Crystal; Symmetry; Theory; Volume [Å³ per atom]
TiMoN2; P63/mmc; WC; 9.7